Relaxed structures from a DFT study of these cases:
- an O vacancy with added 2 F near the interface of amorphous HfO2 on monolayer WS2
- an O vacancy near the interface of amorphous HfO2 on monolayer WS2

They can include metastable forms and reference structures, such as a clean host or a free molecule. Learned potentials proposed many of the starting structures, and made any amorphous part.

A periodic cell (F2H8Hf46O95S32W16), relaxed in r2SCAN+rVV10:
199
Lattice="12.6808 0 0 0 10.9819 0 0 0 19.6542" pbc="T T T"
S 10.856 7.002 1.43
S 9.272 9.79 1.437
S 12.468 9.785 1.426
S 1.354 1.54 1.478
S 4.498 1.549 1.489
S 7.66 1.545 1.456
S 10.869 1.545 1.474
S 2.928 4.286 1.5
S 6.084 4.276 1.486
S 9.272 4.261 1.482
S 12.443 4.269 1.466
S 1.351 7.025 1.456
S 4.498 7.044 1.5
S 7.667 7.015 1.457
S 2.944 9.792 1.466
S 6.086 9.792 1.489
W 6.091 0.631 3.046
W 9.256 0.623 2.999
W 12.451 0.61 3.027
W 1.338 3.368 3.048
W 7.677 3.367 3.036
W 10.86 3.369 3.047
W 2.922 6.12 3.048
W 6.093 6.114 3.043
W 9.266 6.111 3.013
W 12.442 6.109 3.016
W 10.877 8.848 2.97
W 1.357 8.857 3.011
W 4.509 8.87 3.049
W 7.681 8.854 3.007
W 2.922 0.626 3.055
W 4.509 3.37 3.062
S 9.294 9.746 4.516
S 12.452 9.742 4.549
S 1.325 1.542 4.606
S 4.507 1.535 4.622
S 7.687 1.535 4.596
S 10.826 1.504 4.572
S 2.92 4.3 4.617
S 6.102 4.29 4.614
S 9.266 4.292 4.6
S 12.437 4.297 4.607
S 1.332 7.036 4.595
S 4.512 7.035 4.614
S 7.691 7.038 4.582
S 10.85 7.037 4.556
S 2.918 9.772 4.608
S 6.112 9.772 4.607
H 8.642 9.903 6.75
F 2.131 0.527 7.09
H 8.909 3.396 7.135
O 11.69 2.496 7.217
F 3.203 2.771 7.201
O 11.749 10.581 7.179
O 8.941 10.609 7.328
Hf 10.472 1.022 7.405
H 6.271 5.444 7.449
O 1.656 8.941 7.402
O 6.791 6.269 7.527
H 11.03 7.156 7.468
O 11.982 7.317 7.517
O 3.446 6.435 7.696
O 1.338 4.466 7.841
O 8.801 2.789 7.888
O 5.404 3.984 7.947
O 5.299 1.166 8.19
Hf 12.613 9.213 8.244
Hf 3.504 4.53 8.323
O 4.009 10.006 8.277
Hf 3.252 1.115 8.543
Hf 3.103 8.174 8.547
O 7.494 8.895 8.541
O 11.269 4.771 8.592
Hf 6.674 2.657 8.662
Hf 0.09 3.046 8.745
Hf 0.251 5.902 8.772
Hf 5.904 10.181 8.865
O 7.491 0.597 9.313
O 1.038 1.431 9.303
Hf 7.195 6.928 9.296
O 10.376 0.67 9.353
O 9.205 6.365 9.414
O 1.31 7.493 9.357
O 10.664 8.759 9.438
Hf 9.047 9.949 9.432
O 5.289 7.956 9.506
O 7.515 4.472 9.638
O 3.259 2.97 9.734
Hf 9.615 4.338 9.728
O 0.45 9.855 10.127
O 0.78 4.356 10.216
O 3.591 5.46 10.248
O 3.072 0.319 10.436
O 6.044 2.526 10.535
O 11.344 3.018 10.461
O 12.205 6.577 10.649
O 3.075 8.38 10.76
O 5.684 10.591 10.778
O 8.419 8.452 10.887
O 8.681 2.665 10.952
Hf 10.23 7.293 10.983
Hf 1.121 0.587 11.14
O 6.433 6.182 11.149
Hf 4.545 6.975 11.239
Hf 10.329 1.473 11.289
Hf 0.829 8.196 11.266
O 8.91 10.861 11.338
Hf 7.124 1.004 11.399
O 10.269 5.218 11.423
Hf 2.947 3.919 11.538
Hf 6.819 4.147 11.62
Hf 12.258 4.716 11.845
Hf 3.939 10.154 11.854
O 12.009 0.686 12.209
O 1.734 2.275 12.17
O 1.528 5.304 12.223
O 11.595 8.387 12.169
O 4.903 4.138 12.363
O 1.867 10.119 12.411
O 5.199 8.583 12.475
Hf 8.25 9.23 12.794
O 6.902 2.357 13.027
O 9.306 7.332 13.018
O 8.205 4.628 13.068
O 1.509 7.814 13.078
O 7.069 10.793 13.125
O 4.411 0.518 13.164
O 3.781 6.499 13.151
O 9.802 1.666 13.271
O 12.255 3.504 13.473
O 9.899 9.805 13.615
O 12.113 6.109 13.656
O 2.853 3.912 13.781
Hf 1.867 6.043 14.084
Hf 11.046 7.931 14.111
Hf 11.155 0.342 14.169
Hf 1.339 2.545 14.206
O 6.041 5.915 14.231
Hf 8.544 2.957 14.315
Hf 5.041 7.713 14.311
Hf 5.882 0.82 14.438
Hf 8.068 6.233 14.432
O 7.207 8.266 14.404
Hf 1.586 9.406 14.415
Hf 4.686 4.404 14.509
O 12.237 9.576 14.591
O 1.737 0.486 14.689
O 3.539 9.024 14.845
O 4.837 2.441 15.191
Hf 11.56 4.731 15.231
O 9.996 6.12 15.198
O 12.455 1.684 15.403
O 0.952 4.523 15.363
O 1.308 7.505 15.423
O 7.53 1.716 15.543
O 10.188 3.208 15.506
O 7.805 4.471 15.537
O 3.469 5.79 15.52
O 5.717 10.242 15.668
O 10.18 0.5 15.856
O 9.956 8.653 15.917
O 2.276 2.534 16.159
O 5.249 7.759 16.358
O 11.994 6.47 16.494
O 7.854 6.883 16.506
Hf 7.077 8.837 16.609
O 5.302 4.452 16.654
O 1.649 9.619 16.68
Hf 1.289 0.662 16.755
Hf 3.901 9.445 16.855
Hf 11.23 2.029 17.09
Hf 4.252 2.387 17.142
O 11.839 4.02 17.205
Hf 10.181 7.058 17.159
O 8.082 10.463 17.182
O 3.359 0.469 17.325
Hf 1.242 3.928 17.337
Hf 0.831 7.677 17.309
Hf 7.21 5.02 17.361
Hf 10.261 10.13 17.403
O 12.073 0.069 17.46
Hf 7.757 1.496 17.517
Hf 3.82 5.933 17.494
O 3.077 7.859 17.829
O 1.648 5.866 17.895
O 5.822 1.502 17.961
O 11.617 8.416 17.982
O 0.562 2.154 18.057
O 3.267 3.937 18.087
O 9.744 1.208 18.237
O 7.845 3.381 18.157
O 5.655 9.376 18.155
O 9.171 5.608 18.263
O 8.963 8.457 18.291
O 5.69 6.074 18.538
H 5.845 10.241 18.549
H 9.542 4.82 18.676
H 5.85 6.884 19.038
H 8.825 8.268 19.225

A periodic cell (F2H8Hf46O95S32W16), relaxed in r2SCAN+rVV10:
199
Lattice="12.6808 0 0 0 10.9819 0 0 0 19.6542" pbc="T T T"
S 10.844 7.072 1.448
S 12.45 9.857 1.447
S 1.337 1.606 1.497
S 4.492 1.613 1.501
S 7.66 1.607 1.485
S 10.855 1.613 1.509
S 2.918 4.35 1.508
S 6.083 4.338 1.497
S 9.265 4.323 1.505
S 12.43 4.333 1.487
S 1.338 7.091 1.463
S 4.492 7.109 1.499
S 7.661 7.084 1.467
S 2.93 9.858 1.471
S 6.081 9.866 1.5
S 9.262 9.866 1.464
W 9.25 0.694 3.042
W 6.085 6.181 3.047
W 9.255 6.177 3.029
W 12.433 6.178 3.03
W 1.345 8.923 3.021
W 4.5 8.936 3.049
W 7.669 8.921 3.023
W 10.864 8.915 2.993
W 2.914 0.69 3.065
W 6.082 0.699 3.066
W 12.437 0.679 3.056
W 1.331 3.436 3.064
W 4.502 3.437 3.069
W 7.669 3.432 3.058
W 10.851 3.436 3.077
W 2.915 6.188 3.052
S 9.275 9.806 4.544
S 1.323 1.606 4.62
S 4.493 1.605 4.636
S 7.67 1.604 4.626
S 10.826 1.581 4.625
S 2.921 4.369 4.626
S 6.089 4.362 4.622
S 9.254 4.363 4.623
S 12.434 4.372 4.625
S 1.327 7.104 4.604
S 4.505 7.105 4.614
S 7.676 7.103 4.595
S 10.838 7.1 4.57
S 2.912 9.832 4.611
S 6.096 9.835 4.618
S 12.443 9.805 4.569
H 8.97 10.111 6.702
F 2.292 0.471 7.019
H 9.018 3.423 7.221
O 11.856 10.665 7.241
O 12.036 2.568 7.343
F 2.824 2.779 7.271
H 6.341 5.418 7.411
H 10.981 7.23 7.384
O 11.936 7.367 7.449
O 1.669 8.949 7.403
O 9.117 10.773 7.387
O 6.824 6.254 7.531
Hf 10.684 1.177 7.574
O 1.54 4.849 7.718
O 3.742 6.537 7.675
O 8.922 2.782 7.946
O 5.399 3.867 7.868
O 5.319 1.123 8.175
Hf 12.618 9.2 8.248
Hf 3.623 4.67 8.291
O 4.036 9.961 8.315
Hf 0.927 2.971 8.39
O 11.009 4.888 8.448
Hf 3.085 8.159 8.542
O 7.566 8.918 8.503
Hf 3.333 0.979 8.567
Hf 6.719 2.608 8.691
Hf 0.058 5.834 8.692
Hf 5.951 10.13 8.892
O 7.493 0.596 9.316
O 1.114 1.224 9.259
Hf 7.214 6.957 9.29
O 1.298 7.367 9.278
O 10.68 8.771 9.437
Hf 9.091 9.992 9.438
O 10.458 0.687 9.466
O 9.15 6.395 9.477
O 3.084 2.999 9.629
O 7.494 4.412 9.613
O 5.368 8.017 9.562
Hf 9.611 4.358 9.728
O 0.556 4.17 9.953
O 0.486 9.755 10.149
O 3.687 5.413 10.218
O 3.125 0.302 10.47
O 5.974 2.496 10.525
O 12.185 6.506 10.603
O 11.121 3.138 10.682
O 3.069 8.323 10.727
O 5.705 10.556 10.797
O 8.417 8.478 10.893
O 8.549 2.602 11.01
Hf 10.212 7.308 11.001
Hf 1.121 0.518 11.144
O 6.454 6.148 11.138
Hf 4.584 6.971 11.23
Hf 0.844 8.06 11.206
Hf 7.101 0.998 11.438
Hf 10.299 1.502 11.367
O 8.878 10.861 11.36
Hf 2.993 3.87 11.528
O 10.234 5.293 11.464
Hf 6.832 4.108 11.612
Hf 12.191 4.625 11.751
Hf 3.961 10.127 11.89
O 1.754 2.239 12.133
O 1.518 5.215 12.052
O 12.018 0.68 12.225
O 11.631 8.319 12.171
O 4.905 4.081 12.365
O 1.91 10.098 12.418
O 5.197 8.542 12.492
Hf 8.247 9.225 12.801
O 9.29 7.331 13.032
O 1.534 7.766 13.03
O 6.867 2.34 13.072
O 8.199 4.597 13.079
O 3.77 6.44 13.093
O 4.433 0.514 13.164
O 7.072 10.78 13.171
O 9.791 1.628 13.341
O 12.265 3.485 13.448
O 12.161 6.071 13.643
O 9.923 9.77 13.598
O 2.825 3.9 13.748
Hf 1.826 5.979 13.999
Hf 11.055 7.879 14.108
Hf 11.169 0.292 14.182
Hf 1.324 2.509 14.179
O 6.035 5.864 14.214
Hf 8.53 2.939 14.341
Hf 5.006 7.639 14.315
Hf 8.058 6.215 14.43
O 7.175 8.237 14.408
Hf 1.592 9.356 14.387
Hf 5.883 0.805 14.47
Hf 4.674 4.367 14.497
O 12.244 9.517 14.605
O 1.708 0.45 14.669
O 3.553 9.02 14.822
O 4.812 2.416 15.2
Hf 11.565 4.703 15.204
O 9.993 6.088 15.172
O 0.954 4.49 15.345
O 12.446 1.67 15.395
O 1.36 7.45 15.378
O 10.182 3.193 15.517
O 3.472 5.784 15.467
O 7.52 1.701 15.581
O 7.803 4.458 15.554
O 5.706 10.237 15.712
O 10.181 0.466 15.86
O 9.933 8.63 15.917
O 2.266 2.501 16.138
O 5.236 7.724 16.348
O 11.993 6.482 16.416
O 7.85 6.865 16.509
O 5.292 4.44 16.641
Hf 7.069 8.816 16.6
O 1.651 9.587 16.646
Hf 1.277 0.633 16.735
Hf 3.899 9.427 16.843
Hf 11.223 2.014 17.085
Hf 4.235 2.36 17.148
Hf 10.184 7.035 17.144
O 11.837 4.019 17.193
O 8.074 10.434 17.207
O 3.343 0.443 17.326
Hf 1.236 3.902 17.316
Hf 0.839 7.652 17.259
Hf 7.199 5.005 17.37
Hf 10.261 10.103 17.406
O 12.074 0.043 17.453
Hf 3.812 5.917 17.457
Hf 7.744 1.472 17.55
O 3.071 7.838 17.81
O 1.64 5.846 17.859
O 5.803 1.49 17.98
O 0.55 2.134 18.04
O 11.633 8.38 17.961
O 3.255 3.919 18.071
O 9.744 1.193 18.24
O 7.827 3.364 18.172
O 5.65 9.298 18.167
O 9.171 5.588 18.255
O 8.998 8.432 18.311
O 5.664 6.065 18.533
H 5.852 10.137 18.607
H 9.545 4.797 18.662
H 5.811 6.905 18.988
H 8.873 8.218 19.241

A periodic cell (F2H8Hf46O95S32W16), relaxed in r2SCAN+rVV10:
199
Lattice="12.6808 0 0 0 10.9819 0 0 0 19.6542" pbc="T T T"
S 1.414 1.861 1.424
S 3.006 4.612 1.449
S 12.483 4.586 1.436
S 1.403 7.339 1.414
S 10.901 7.308 1.417
S 3.007 10.102 1.423
S 9.325 10.101 1.412
S 12.515 10.098 1.385
S 4.575 1.865 1.452
S 7.73 1.856 1.456
S 10.911 1.867 1.45
S 6.168 4.578 1.481
S 9.327 4.565 1.491
S 7.728 7.316 1.453
S 4.578 7.358 1.461
S 6.156 10.111 1.462
W 10.933 9.164 2.944
W 2.987 0.946 3.002
W 6.153 0.942 3.028
W 9.324 0.934 2.995
W 12.504 0.931 2.98
W 1.404 3.696 2.991
W 4.572 3.684 3.028
W 7.741 3.671 3.045
W 10.92 3.675 3.042
W 2.99 6.444 3.001
W 6.151 6.423 3.028
W 9.323 6.417 3.013
W 12.501 6.424 2.988
W 1.409 9.176 2.966
W 4.574 9.182 3.012
W 7.74 9.164 2.989
S 1.387 1.873 4.525
S 10.914 7.356 4.532
S 9.352 10.055 4.497
S 12.512 10.071 4.513
S 4.56 1.849 4.588
S 7.745 1.832 4.596
S 10.909 1.809 4.582
S 2.98 4.627 4.563
S 6.149 4.6 4.601
S 9.332 4.598 4.606
S 12.514 4.611 4.577
S 7.742 7.349 4.576
S 1.4 7.358 4.552
S 4.566 7.355 4.583
S 2.974 10.092 4.559
S 6.167 10.081 4.581
H 9.054 10.04 6.717
F 1.869 0.99 7.022
F 2.995 2.989 6.958
H 11.241 7.26 7.005
H 9.044 3.258 7.241
O 12.127 2.47 7.437
H 6.397 5.276 7.441
O 12.111 7.317 7.419
O 11.921 10.511 7.362
O 9.185 10.683 7.42
O 3.652 6.473 7.497
O 6.767 6.17 7.563
Hf 10.785 1.079 7.656
O 1.507 4.715 7.689
O 5.451 3.765 7.773
O 4.29 9.541 7.915
O 8.966 2.644 7.991
Hf 3.658 4.589 8.122
O 1.916 9.479 8.081
O 5.104 0.896 8.265
Hf 1.206 2.726 8.257
Hf 3.092 0.187 8.393
O 10.962 4.785 8.421
O 7.553 8.831 8.509
Hf 12.632 9.082 8.471
Hf 0.038 5.646 8.629
Hf 6.577 2.426 8.694
Hf 3.258 7.918 8.724
Hf 5.966 10.031 8.906
O 1.276 7.284 9.148
O 7.462 0.517 9.284
Hf 7.182 6.902 9.3
O 1.126 1.044 9.371
O 10.483 0.56 9.521
O 3.037 3.005 9.472
O 9.084 6.257 9.494
O 10.679 8.674 9.452
Hf 9.092 9.908 9.451
O 7.442 4.221 9.6
O 5.271 7.853 9.635
Hf 9.559 4.228 9.69
O 0.693 4.014 10.003
O 3.603 5.456 10.038
O 3.148 10.887 10.348
O 0.428 9.519 10.407
O 5.897 2.379 10.549
O 12.123 6.356 10.503
O 11.098 3.036 10.634
O 5.776 10.387 10.833
O 3.043 8.052 10.883
O 8.414 8.394 10.882
Hf 10.168 7.182 11.004
O 8.521 2.492 11.066
O 6.519 6.067 11.132
Hf 1.13 0.347 11.231
Hf 0.862 7.72 11.238
Hf 2.738 3.866 11.294
Hf 10.279 1.42 11.391
Hf 4.587 6.647 11.391
O 8.842 10.784 11.353
Hf 7.058 0.921 11.473
O 10.208 5.165 11.467
Hf 6.78 4.019 11.578
Hf 12.151 4.512 11.681
Hf 4.015 9.925 11.899
O 1.46 5.395 11.96
O 1.761 2.15 12.089
O 4.768 4.315 12.161
O 11.604 8.104 12.174
O 12.018 0.607 12.258
O 5.262 8.375 12.487
O 2.063 10.099 12.544
Hf 8.227 9.159 12.797
O 9.242 7.253 13.027
O 4.524 0.403 13.075
O 6.763 2.326 13.066
O 8.136 4.541 13.066
O 1.453 7.759 13.108
O 7.133 10.764 13.242
O 3.712 6.436 13.274
O 9.773 1.556 13.36
O 12.281 3.435 13.398
O 2.724 3.907 13.624
O 9.927 9.687 13.56
O 12.158 6.007 13.691
Hf 1.743 5.937 14.036
Hf 11.031 7.807 14.103
Hf 11.153 0.217 14.202
Hf 1.309 2.461 14.158
O 5.984 5.822 14.224
Hf 8.492 2.892 14.313
Hf 4.563 4.365 14.43
Hf 8.025 6.151 14.426
Hf 5.033 7.648 14.372
O 7.177 8.193 14.437
Hf 1.587 9.319 14.434
Hf 5.844 0.759 14.48
O 12.223 9.444 14.618
O 1.685 0.416 14.7
O 3.551 8.985 14.863
O 4.737 2.399 15.12
Hf 11.527 4.653 15.213
O 9.965 6.052 15.171
O 0.901 4.421 15.349
O 12.413 1.635 15.379
O 1.382 7.395 15.441
O 10.146 3.148 15.494
O 7.791 4.407 15.55
O 7.483 1.668 15.562
O 3.349 5.591 15.55
O 5.694 10.165 15.713
O 10.143 0.416 15.864
O 9.871 8.602 15.931
O 2.245 2.476 16.125
O 11.962 6.446 16.426
O 5.224 7.666 16.394
O 7.82 6.809 16.513
O 5.261 4.367 16.64
Hf 7.077 8.773 16.63
Hf 1.265 0.601 16.746
O 1.632 9.549 16.688
Hf 3.886 9.381 16.885
Hf 11.196 1.971 17.073
Hf 4.215 2.358 17.107
Hf 10.146 7.002 17.141
O 11.796 3.975 17.198
O 8.048 10.412 17.232
O 3.332 0.413 17.312
Hf 1.203 3.865 17.318
Hf 0.811 7.607 17.296
O 12.048 0.006 17.443
Hf 7.16 4.957 17.358
Hf 10.23 10.068 17.421
Hf 7.723 1.449 17.529
Hf 3.769 5.845 17.492
O 3.05 7.781 17.838
O 5.779 1.464 17.929
O 1.589 5.796 17.911
O 0.522 2.098 18.035
O 11.588 8.349 17.97
O 3.216 3.856 18.099
O 9.723 1.168 18.238
O 7.805 3.332 18.178
O 9.144 5.549 18.243
O 5.644 9.26 18.193
O 8.939 8.394 18.309
O 5.63 6.009 18.543
H 9.522 4.752 18.632
H 5.853 10.099 18.63
H 5.77 6.868 18.965
H 8.769 8.158 19.227

A periodic cell (F2H8Hf46O95S32W16), relaxed in r2SCAN+rVV10:
199
Lattice="12.6808 0 0 0 10.9819 0 0 0 19.6542" pbc="T T T"
S 1.211 1.45 1.422
S 4.374 1.458 1.422
S 7.547 1.46 1.421
S 2.79 4.192 1.441
S 5.966 4.19 1.433
S 12.3 4.186 1.424
S 1.212 6.932 1.401
S 4.371 6.941 1.438
S 7.552 6.934 1.427
S 10.72 6.924 1.409
S 2.811 9.698 1.397
S 5.968 9.699 1.442
S 9.14 9.713 1.428
S 12.317 9.703 1.386
S 10.729 1.465 1.454
S 9.144 4.183 1.455
W 1.221 8.766 2.947
W 2.792 0.536 2.987
W 5.962 0.543 2.991
W 9.126 0.544 2.988
W 12.316 0.527 2.988
W 1.204 3.282 2.992
W 4.38 3.281 2.996
W 7.547 3.281 3
W 10.729 3.289 3.021
W 2.793 6.025 2.989
W 5.964 6.025 2.994
W 9.135 6.027 2.993
W 12.313 6.023 2.977
W 4.38 8.772 2.981
W 7.546 8.768 2.98
W 10.744 8.767 2.95
S 1.196 1.459 4.537
S 4.376 1.452 4.548
S 1.216 6.95 4.537
S 10.728 6.95 4.531
S 2.791 9.666 4.522
S 9.152 9.661 4.5
S 12.332 9.66 4.511
S 10.707 1.428 4.557
S 7.541 1.45 4.564
S 2.794 4.201 4.562
S 5.96 4.2 4.563
S 9.131 4.205 4.573
S 12.319 4.213 4.567
S 4.377 6.945 4.556
S 7.549 6.949 4.552
S 5.965 9.687 4.557
F 2.601 0.469 6.462
H 8.759 9.869 6.745
H 11.492 7.376 6.845
H 8.871 3.372 7.112
O 11.714 2.533 7.246
O 11.836 10.629 7.193
O 9.023 10.578 7.338
Hf 10.515 1.038 7.414
F 3.053 2.647 7.373
O 12.274 7.495 7.399
H 6.205 5.44 7.482
O 6.71 6.275 7.563
O 1.332 4.491 7.797
O 3.29 6.469 7.827
O 8.786 2.772 7.873
O 5.343 3.96 7.93
O 4.284 9.824 7.953
O 1.89 9.783 8.162
Hf 3.131 0.712 8.296
O 5.231 1.119 8.254
Hf 3.457 4.473 8.402
Hf 12.66 9.35 8.412
O 11.307 4.848 8.567
O 7.545 8.882 8.568
Hf 6.607 2.623 8.653
Hf 0.176 3.057 8.74
Hf 0.283 5.964 8.719
Hf 3.229 8.222 8.709
Hf 5.987 10.182 8.879
O 1.117 1.362 9.193
O 7.536 0.62 9.294
Hf 7.217 6.917 9.307
O 1.253 7.665 9.274
O 10.433 0.67 9.361
O 9.207 6.373 9.429
O 10.721 8.767 9.448
Hf 9.104 9.951 9.446
O 7.529 4.469 9.616
O 5.289 7.979 9.584
Hf 9.645 4.349 9.69
O 3.248 3.035 9.841
O 0.818 4.418 10.179
O 3.128 0.164 10.334
O 3.644 5.502 10.294
O 11.413 3.03 10.421
O 0.311 9.904 10.357
O 6.078 2.531 10.55
O 12.257 6.6 10.633
O 3.085 8.329 10.832
O 5.759 10.586 10.8
O 8.483 8.475 10.908
O 8.749 2.698 10.956
Hf 10.263 7.289 10.996
Hf 1.233 0.611 11.129
O 6.503 6.198 11.172
Hf 10.397 1.498 11.291
Hf 4.606 6.942 11.325
Hf 0.837 8.196 11.294
O 8.966 10.889 11.336
Hf 7.178 1.017 11.401
O 10.318 5.218 11.398
Hf 3.022 3.952 11.578
Hf 6.885 4.151 11.614
Hf 12.313 4.734 11.825
Hf 4.011 10.163 11.87
O 12.09 0.764 12.231
O 1.788 2.292 12.184
O 1.567 5.336 12.234
O 11.61 8.361 12.197
O 4.978 4.201 12.394
O 1.966 10.187 12.449
O 5.247 8.601 12.508
Hf 8.306 9.253 12.81
O 6.959 2.375 13.021
O 9.34 7.341 13.034
O 4.479 0.573 13.131
O 8.25 4.651 13.074
O 1.528 7.853 13.106
O 7.128 10.818 13.137
O 3.814 6.535 13.215
O 9.849 1.683 13.27
O 12.301 3.532 13.466
O 9.957 9.827 13.616
O 12.153 6.126 13.664
O 2.903 3.933 13.813
Hf 1.898 6.07 14.104
Hf 11.087 7.939 14.133
Hf 11.218 0.367 14.159
Hf 1.38 2.569 14.213
Hf 8.592 2.975 14.311
O 6.076 5.961 14.266
Hf 5.929 0.846 14.439
Hf 8.105 6.253 14.441
Hf 5.095 7.764 14.357
O 7.259 8.297 14.427
Hf 1.633 9.442 14.433
Hf 4.73 4.439 14.542
O 12.282 9.594 14.602
O 1.783 0.518 14.716
O 3.581 9.059 14.874
O 4.882 2.463 15.203
Hf 11.601 4.751 15.225
O 10.031 6.132 15.209
O 12.499 1.717 15.411
O 0.989 4.547 15.37
O 1.371 7.535 15.445
O 7.574 1.739 15.541
O 10.228 3.229 15.506
O 7.835 4.483 15.539
O 3.496 5.8 15.562
O 5.762 10.256 15.652
O 10.236 0.522 15.848
O 9.981 8.673 15.92
O 2.319 2.562 16.177
O 5.295 7.791 16.398
O 12.032 6.518 16.473
O 7.896 6.899 16.515
Hf 7.131 8.864 16.621
O 5.341 4.47 16.674
O 1.684 9.649 16.704
Hf 1.328 0.694 16.774
Hf 3.939 9.475 16.881
Hf 11.268 2.061 17.088
Hf 4.29 2.414 17.152
O 11.874 4.058 17.206
Hf 10.214 7.077 17.164
O 8.13 10.498 17.177
O 3.396 0.498 17.347
Hf 1.28 3.96 17.344
Hf 0.867 7.707 17.321
Hf 7.252 5.04 17.365
Hf 10.302 10.158 17.39
O 12.112 0.1 17.474
Hf 7.796 1.525 17.515
Hf 3.856 5.959 17.523
O 1.677 5.896 17.91
O 3.115 7.889 17.854
O 5.86 1.514 17.962
O 11.642 8.438 17.989
O 0.592 2.192 18.065
O 3.305 3.965 18.103
O 5.702 9.456 18.149
O 9.779 1.242 18.228
O 7.875 3.402 18.171
O 9.215 5.62 18.267
O 8.979 8.478 18.276
O 5.741 6.095 18.542
H 5.88 10.347 18.493
H 9.591 4.828 18.668
H 5.917 6.902 19.041
H 8.84 8.324 19.215
